[r2SCAN] MgCdZnTe2Se (C2): hole conductivity effective mass (directional harmonic mean) = 0.340 m_e, highest phonon frequency at q = 0 for the cell used in the calculation = 291.6 cm-1, mixing enthalpy with respect to Imm2 MgCdZnSe₃ and Imm2 MgCdZnTe₃ = 18.52 meV per atom
[r2SCAN] Na₂AgAsTe₄ (No. 82) (remark: doubtful): hole conductivity effective mass (directional harmonic mean) = 1.496 m_e
[r2SCAN] barium indium oxide (Ba₂In₂O₅) (No. 12) (remark: doubtful: two programs disagree under PBEsol): hole conductivity effective mass (directional harmonic mean) = 1.501 m_e
[r2SCAN] Ga2B2AsP3 (Pm): hole conductivity effective mass (directional harmonic mean) = 0.329 m_e
[PBEsol] ordered AlP₀.₇₅As₀.₂₅ (No. 38): hole conductivity effective mass (directional harmonic mean) = 0.320 m_e, isotropic shear modulus μ (Hill approximation) = 44.13 GPa, Young's modulus E in the Hill approximation = 112.5 GPa, Hill-averaged Poisson ratio = 0.274, calculated Vickers hardness (empirical relation) = 6.663 GPa
[r2SCAN] KRuF6 (P312) (remark: doubtful): hole conductivity effective mass (directional harmonic mean) = 7.680 m_e
[r2SCAN-L] GaAlSb2 (P21/m): hole conductivity effective mass (directional harmonic mean) = 0.214 m_e
[HISS] AgCd₂GaO₄ (No. 31) (remark: doubtful): hole conductivity effective mass (directional harmonic mean) = 3.552 m_e
[r2SCAN] Cd₃MgS₃Se (No. 160): hole conductivity effective mass (directional harmonic mean) = 0.454 m_e
[GAM] ScNaSSe (R3m) (remark: doubtful): hole conductivity effective mass (directional harmonic mean) = 0.504 m_e
[PBEsol] ScGaAl₂N₄ (No. 8): hole conductivity effective mass (directional harmonic mean) = 2.311 m_e, isotropic shear modulus μ (Hill approximation) = 78.79 GPa, Young's modulus E in the Hill approximation = 206.1 GPa, Hill-averaged Poisson ratio = 0.308, vL (polycrystal) = 8.407 km/s
[r2SCAN] Cs₂SiGeH₆ (No. 6): hole conductivity effective mass (directional harmonic mean) = 1.154 m_e
[PBEsol] KNaMgSiS4 (I222): hole conductivity effective mass (directional harmonic mean) = 1.165 m_e, highest phonon frequency at q = 0 for the cell used in the calculation = 507.3 cm-1
[PBEsol] Cd3ZnHgSe4Te (Cm) (remark: doubtful: the gap is so narrow that the bands may be inverted): hole conductivity effective mass (directional harmonic mean) = 0.075 m_e
[TM] aluminium monoxycarbide (Al₂CO) (No. 115): hole conductivity effective mass (directional harmonic mean) = 0.707 m_e
[MVS] K₂YInO₄ (No. 10) (remark: doubtful): hole conductivity effective mass (directional harmonic mean) = 1.353 m_e
[PBEsol] HgPb2I3Cl (Cm): hole conductivity effective mass (directional harmonic mean) = 0.916 m_e, isotropic shear modulus μ (Hill approximation) = 2.54 GPa, Young's modulus E in the Hill approximation = 6.38 GPa, highest phonon frequency at q = 0 for the cell used in the calculation = 148.3 cm-1, Hill-averaged Poisson ratio = 0.254, vL (polycrystal) = 1.184 km/s
[SG4] ordered Mg₀.₅Hg₀.₅S (No. 12) (remark: doubtful): hole conductivity effective mass (directional harmonic mean) = 0.655 m_e
[PBEsol] Cs₂TaOI₄Br (No. 107) (remark: doubtful): hole conductivity effective mass (directional harmonic mean) = 0.689 m_e
[r2SCAN] Bi2SeO6 (Ccce) (remark: doubtful): hole conductivity effective mass (directional harmonic mean) = 1.635 m_e
[r2SCAN+D3(BJ)] Bi₂STeCl₂ (No. 156): hole conductivity effective mass (directional harmonic mean) = 1.542 m_e
[PBEsol] PtPbF₆ (No. 148): hole conductivity effective mass (directional harmonic mean) = 2.217 m_e, isotropic shear modulus μ (Hill approximation) = 9.07 GPa, Young's modulus E in the Hill approximation = 21.60 GPa, elastic constant C11 = 19.79 GPa, elastic constant C12 = 0.40 GPa
[AK13] ordered Mg₀.₅Zn₀.₅Se (No. 33): hole conductivity effective mass (directional harmonic mean) = 0.675 m_e
[PBEsol] Ba₄AsBr₂Cl₃ (No. 44) (remark: doubtful): hole conductivity effective mass (directional harmonic mean) = 0.755 m_e
[HSE06] BaCdO2 (P3121) (remark: doubtful): hole conductivity effective mass (directional harmonic mean) = 4.004 m_e
[vdW-DF] Ca4AsSbO (I4mm): hole conductivity effective mass (directional harmonic mean) = 0.317 m_e
[r2SCAN-L] KBaAs (No. 216) (remark: doubtful): hole conductivity effective mass (directional harmonic mean) = 1.355 m_e
[PBEsol] Cu₃Sc₂InO₆ (No. 12) (remark: doubtful: it relaxed to a cell whose proportions differ from the given one's by over 8%): hole conductivity effective mass (directional harmonic mean) = 2.555 m_e, isotropic shear modulus μ (Hill approximation) = 40.05 GPa, Young's modulus E in the Hill approximation = 109.8 GPa, highest phonon frequency at q = 0 for the cell used in the calculation = 678.5 cm-1, mixing enthalpy with respect to R3̄m CuInO₂ and R3̄m CuScO₂ = 22.58 meV per atom, Hill-averaged Poisson ratio = 0.371
[PBEsol] Cs₂AuBr (No. 225): hole conductivity effective mass (directional harmonic mean) = 1.359 m_e, isotropic shear modulus μ (Hill approximation) = 9.43 GPa, Young's modulus E in the Hill approximation = 23.39 GPa, elastic constant C11 = 27.77 GPa, elastic constant C12 = 8.61 GPa
[rVV10] Bi4Se4ICl3 (Cm): hole conductivity effective mass (directional harmonic mean) = 0.884 m_e, isotropic shear modulus μ (Hill approximation) = 12.41 GPa, Young's modulus E in the Hill approximation = 31.85 GPa, highest phonon frequency at q = 0 for the cell used in the calculation = 193.7 cm-1, mixing enthalpy with respect to P63mc BiSeI and P63mc BiSeCl = 5.104 meV per atom, Hill-averaged Poisson ratio = 0.284
[SOGGA] Sr₄SnTe₅ (No. 166): hole conductivity effective mass (directional harmonic mean) = 0.668 m_e
[PBEsol] HgAl₂Se₂ (No. 166) (remark: doubtful: it relaxed to a cell whose proportions differ from the given one's by over 8%): hole conductivity effective mass (directional harmonic mean) = 0.469 m_e, isotropic shear modulus μ (Hill approximation) = 9.38 GPa, Young's modulus E in the Hill approximation = 24.29 GPa, elastic constant C11 = 66.08 GPa, elastic constant C12 = 18.36 GPa